Calculated properties

- gaseous SiH2(vinyl), name: dihydrido(vinyl)silicon: ωB97X-D3(BJ) stockholder (Hirshfeld) charge on Si 0.23 e, Hirshfeld net atomic charge of each hydrogen atom bonded only to the central silicon atom -0.07 e, Hirshfeld charge of the vinyl ligand -0.10 e, unpaired spin population on silicon from Hirshfeld analysis 0.76, Hirshfeld spin population on each terminal H atom bonded to the central Si 0.04, Hirshfeld-integrated spin density ρ_s on the ethenyl group 0.15
- pristine molybdenum (110) substrate, N atom (bonded to 2 C and Si, and to Mo of the surface) of intact adsorbed SiH3(NiPr2), adsorbed at an areal density of 0.89/nm²: RPBE ΔSCF on r2SCAN+rVV10 geometries (remark: its lab check passed, but had no case like this; at best metastable, as a reacted form is lower) nitrogen 1s electron binding energy below the Fermi level after calibration against a single experimental peak 398.66 eV
- gas-phase dissociative electron attachment e⁻ + Si(OMe)(OEt) → Si(OEt) + OCH3⁻: r2SCAN-D4//ωB97X-D3(BJ) (remark: not checked against measurements) 0 K thermochemical threshold energy 3.12 eV
- the gas-phase dissociative electron attachment e⁻ + WO2Br → WO2 + Br⁻: B2GP-PLYP-D3(BJ)//ωB97X-D3(BJ) (remark: not checked against measurements) 0 K thermochemical threshold energy 1.07 eV
- ZnO (P63mc) with Ga on 2.78% of the Zn sites (1.2×10²¹ cm⁻³), periodic array of neutral dopants, at the undoped r2SCAN lattice, no spin-orbit coupling: TASK on r2SCAN geometries (remark: not checked against measurements) free-electron-to-donor ratio n/N_D 1
- amorphous In-Ga-Zn-O (In:Ga:Zn = 4:1:1), O atom (bonded to 2 In and 1 Ga at 1.95 to 2.21 Å), pristine, quenched model 1: HSE06 on r2SCAN geometries (remark: such values missed their lab check; a learned potential made the glass; the sign means little, as η is near 1) ¹⁷O quadrupolar coupling constant C_Q -3.61 MHz
- CaTiO3 in its perovskite form, (110) film at +2% biaxial strain, space group Pna21: PBEsol (remark: not checked against measurements) strain energy E_strain relative to the zero-stress cell 25.8 meV per formula unit, in-plane stress (σ_xx + σ_yy)/2 (tensile positive) 4.1 GPa
- CHCHCHCHC/PtSi(011), Si-terminated, axes b < a < c: RPBE//rev-vdW-DF2 (remark: the same calculation in rev-vdW-DF2 missed its lab check; the surface itself rearranges) formation energy referenced to gas-phase CH4 and H2 7.06 eV
- an O vacancy with added F near the interface of amorphous HfO2 on amorphous In2O3, 1.0 Å into the amorphous HfO2 from interface 1: HSE06 (remark: one site in one model; a lower structure may be missing; not checked against measurements) E_reaction (passivation, F2 reservoir) at E_F = E_midgap of amorphous In2O3, negative for exothermic -3.24 eV, passivation reaction energy at the midgap Fermi level of amorphous In2O3, HF consumed and 1/2 H2 formed (negative if exothermic) -0.33 eV
- EtOH adsorbed on bare monoclinic HfO2(001), coverage 0.95 per nm², reacted: split into C2H5O (on Hf) and H (on O), 1 O-H bond opened: RPBE-D3//r2SCAN+rVV10 (remark: the surface is metastable, as it has a lower form; other products may be lower) adsorption energy of the reacted state relative to the gas-phase molecule (negative if exothermic) -2.14 eV
- Al(CH3CH(CH2)CH3)2(EtCp) adsorbed on Al-terminated RuAl(100): detailed balance with unit sticking on r2SCAN+rVV10//rev-vdW-DF2 (remark: the same calculation in rev-vdW-DF2 missed its lab check on binding energies) log10 k_des(200 °C) in s⁻¹ -0.1, log10 k_des(300 °C) in s⁻¹ 3.4, log10 k_des(400 °C) in s⁻¹ 5.9
- Be + F system (two neutral atoms in free space), Φ = V/V_C, with V_C the bare-nucleus Coulomb repulsion, lowest electronic state found: scalar-relativistic r2SCAN (remark: not checked against measurements) interatomic screening function at 0.05 Å separation 0.728, interatomic screening function at 0.07 Å separation 0.654, interatomic screening function at 0.1 Å separation 0.565, interatomic screening function at 0.125 Å separation 0.501, interatomic screening function at 0.15 Å separation 0.443, interatomic screening function at 0.2 Å separation 0.347
- free-standing (001) slab of polar orthorhombic (Pca21) Hf0.5Zr0.5O2 with 6 cation layers, polar c axis, layer-by-layer Hf/Zr ordering, coverage of 2 H2O on each face with 1 H⁺ relocated from the positive to the negative face, both per 26 Å²: r2SCAN+rVV10 (remark: not checked against measurements) interlayer spacing between cation layers 1 and 2 (numbered from the positively polarized surface) 2.523 angstrom, interlayer spacing between cation layers 2 and 3 (numbered from the positively polarized surface) 2.516 angstrom, interlayer spacing between cation layers 3 and 4 (numbered from the positively polarized surface) 2.523 angstrom, interlayer spacing between cation layers 4 and 5 (numbered from the positively polarized surface) 2.532 angstrom, interlayer spacing between cation layers 5 and 6 (numbered from the positively polarized surface) 2.516 angstrom
- the aqueous cleavage of the Si-N bond of Si(OH)-NH at a corner of the cage Si4(NH)6, whose other corners bear H (a cluster model of silicon nitride) by acid hydrolysis with H3O⁺, 3 further explicit waters, etchant at 1 mol/L, associative path: r2SCAN-D4/SMD//B3LYP-D4 (remark: this method missed its lab check) G(reactant complex) − G(separated reactants) at 25 °C -21.2 kJ/mol, ΔG‡(TS1) vs. separated reactants (Si–O formation, 25 °C) 0.8 kJ/mol, free energy of the adduct intermediate relative to the isolated reactants at 25 °C -15.5 kJ/mol, ΔG_PC relative to isolated reactants (T = 25 °C) -130.3 kJ/mol
- gas-phase reaction Hf(CH3)2Cp2 + HOSiH2OSiH2OH → Hf(OSiH2OSiH2OH)(CH3)Cp2 + CH4, second reactant: a molecular model of a pair of neighbouring silanols; surface modeled: silica: ωB97M-V//ωB97X-D3(BJ) (remark: not checked against measurements; a proton relay through the neighboring OH wasn't searched, and can be far lower) activation enthalpy at 298 K relative to the separated reactants on the singlet surface 1.0 kJ/mol
- zinc-blende GeSi, point defect Re_Si, alloy with ordered site occupancy, spin-only moment 2 μ_B at charge state +1, 1 μ_B at charge state 0: HISS (remark: such values missed their lab check) vertical PL energy, conduction band electron captured by the defect at q = +1 1.07 eV, vertical optical ionization energy, electron to the conduction band, initial charge state 0 1.19 eV, E_em for hole capture at q = 0 (vertical, if radiative) 0.16 eV, vertical photoionisation energy for hole release from charge state +1 0.28 eV
- layered hexagonal AlN doped with 25 cat% Nd, held flat, cell and ions relaxed to zero stress, single Al36Nd12N48 SQS cell: PBEsol (remark: not checked against measurements) ΔE vs. wurtzite (B4) 261.3 meV per formula unit
- amorphous Si3N4 with 4.3 NH2 and 4.3 NH per nm², HfCl4 adsorbed on a full inhibitor layer of acetylacetone (enol) (bound by Hacac + NH2* → C5H7O2* + NH3; 3.4 per nm²), less one molecule per cell,, 1.16 nm² cell: transition-state theory on r2SCAN+rVV10 (remark: not checked against measurements; one patch of a glass that a learned potential made; the slab has a lower form; with estimated vibrations) Arrhenius activation energy of molecular desorption at 250 °C 1.56 eV, log10 of the attempt frequency for molecular desorption in s⁻¹ at 250 °C 18.8, base-10 logarithm of the rate constant for desorption of the intact molecule in s⁻¹ at 150 °C 0.2, base-10 logarithm of the rate constant for desorption of the intact molecule in s⁻¹ at 250 °C 3.8, base-10 logarithm of the rate constant for desorption of the intact molecule in s⁻¹ at 350 °C 6.2
- single Fe atom on freestanding pristine monolayer 1T-HfSe2, adatom binding site, substrate supercell of 48 atoms: r2SCAN+rVV10 highest occupied level relative to vacuum on the atom side -5.56 eV, lowest unoccupied eigenvalue aligned to the electrostatic vacuum potential on the atom's side -4.78 eV
- bixbyite In2O3, point defect Co_In, charge +1, spin 1/2, on the In site with 6 O at a mean 2.18 Å, about S6 symmetry, nucleus: In with 6 O at 2.12 to 2.27 Å, 3.3 Å from the atom with the most spin, mean of 6 alike: HSE06 (remark: the isotropic part lacks core polarization) indium-115 isotropic HFC constant 26.5 MHz, axial hyperfine parameter b for indium-115 (with A∥ = a + 2b) 1.50 MHz
- B20 RuSi, point defect Cl_i, Δμ_i = 0 for all elements, relative to the elemental phases: HSE06 (remark: an unsure finite-size correction; a lower state may be missing; not checked against measurements) energy of defect formation with the Fermi level at the gap centre 7.54 eV, q minimizing the formation energy E_f(q) at E_F = E_g/2 above the VBM 0.00 e, E_form at the VBM (q = +1) 7.18 eV, E_form at the VBM (q = 0) 7.54 eV
- reaction of AlH(CH3)2 with HI to form Al(CH3)2I and H2 in the gas phase: ωB97X-D3(BJ) molar reaction entropy Δ_rS at T = 298 K and p = 1 bar -25.3 J/(mol K), zero-point energy difference (products minus reactants) -1.1 kJ/mol
- monoanion [Ru(C2H5O7P2)(OH)(H2O)3]⁻ in water solution, octahedral, doublet, ligand bound by 2 phosphoryl O, protonated at alcohol O and phosphoryl O; ligand, in any protonation state: 1-hydroxyethane-1,1-diphosphonate: B3LYP-D4/C-PCM with no outer waters highest harmonic frequency 3799 cm⁻¹
- CF4* on Rh(111): rev-vdW-DF2 (remark: this method missed its lab check) chemisorption or physisorption energy (negative if bound) -0.16 eV, formation energy (gas-phase references: HF, CH4, H2) 2.35 eV
- AlCl3 adsorbed on the clean NiO(100) surface, not dissociated, surface concentration 0.73E14 cm-2: RPBE-D3//r2SCAN+rVV10 (remark: not checked against measurements; no Hubbard U; counts from the monomer, though the vapour can be largely dimers) E_slab+ads − E_slab − E_ads,free -2.58 eV
- clean (111) surface of copper, methoxo(methyl)bis(methylcyclopentadienyl)hafnium adsorbed on a full inhibitor layer of aniline (bound by aniline → C6H6N* + ½ H2; 5.4 per nm²), surface cell area 1.48 nm²: transition-state theory on r2SCAN+rVV10 (remark: not checked against measurements; with estimated vibrations) base-10 logarithm of the rate constant for desorption of the intact molecule in s⁻¹ at 150 °C 12.9
- HF-induced splitting of Ga(OH)2(H2O)-PH2 (GaP model cluster) at its Ga–P bond under aqueous conditions, 2 additional explicit waters, etchant concentration 1 mol/L, via initial coordination of the entering group to the metal: PBE0-D3(BJ)/SMD//B3LYP-D4 (remark: this method missed its lab check; includes the metal's uptake of water; the metal may hold too few waters) G(reactant complex) − G(separated reactants) at 25 °C -16.6 kJ/mol, Gibbs energy of the first transition state relative to the separated reactants (Ga-F forms, Ga-O breaks and 2 H transfers, 25 °C) 25.8 kJ/mol, Gibbs free energy of the first intermediate (bond intact, new non-water ligand on the metal) relative to the separated reactants at 25 °C -29.3 kJ/mol, ΔG‡(TS2, H transfer) measured from the separated reactants at 25 °C 27.7 kJ/mol, Gibbs free energy change at 25 °C from the separated reactants to the second intermediate, with the bond intact and a new non-water ligand on the metal center -5.1 kJ/mol, ΔG_PC relative to isolated reactants (T = 25 °C) -24.3 kJ/mol
- uncoated TiN(100) substrate, ordered monolayer of the thiol C11H24OS (R-SH → RS* + ½ H2, R = 11-hydroxyundecyl), areal density 4.48 nm⁻², 2-molecule supercell: rev-vdW-DF2 (remark: this kind of calculation missed its lab check) SAM thickness (uncoated surface's top atom to molecules' top atom, H atoms excluded) 13.7 angstrom
- decomposition of surface-bound SiH3N(CH3)2 to surface-bound SiH2N(CH3)2 and hydrogen adatom on W(110): rev-vdW-DF2 (remark: it probably has a faster way to split) Si-H bond length in the transition state (breaking bond) 2.05 angstrom, modulus of the imaginary harmonic frequency of the transition structure on a rigid slab 541 cm⁻¹, net adsorbate charge at the transition state from Bader analysis -0.65 e, ZPVE correction to the forward barrier height -0.05 eV
- MoSi2 in I4/mmm, V on Si's site: r2SCAN + defect scattering theory (remark: not checked against measurements; only the initial slope, as a whole at.% may add far less; may not be converged with the cell's size) direction-averaged residual resistivity per atomic percent in the dilute limit 40.0 μΩ cm per at.%, a-axis residual resistivity per atomic percent in the dilute limit 44.8 μΩ cm per at.%, Δρ_0,c per at.% in the dilute limit 30.6 μΩ cm per at.%
- pristine cobalt (0001) substrate, C atom (bonded to 2 F and C, and to Co of the surface; one of 2 alike) of intact adsorbed hexafluorobutadiene, adsorbed at an areal density of 1.19/nm²: PBEsol ΔSCF on r2SCAN+rVV10 geometries (remark: its lab check passed, but had no case like this) carbon 1s electron binding energy below the Fermi level after calibration against a single experimental peak 287.80 eV
- second transition state in the aqueous oxidation of the Si-Si bond of Si(OSiH3)2(SiH3)-SiH3 (a cluster model of silicon under its native oxide) by peracetic acid, 3 further explicit waters, etchant at 1 mol/L, multistep oxidation; at this point: Si-O forms, Si-Si breaks and O-O breaks: B3LYP-D4/C-PCM Si–Si(leaving group) distance 2.425 angstrom, unsigned wavenumber of the imaginary mode 440 cm⁻¹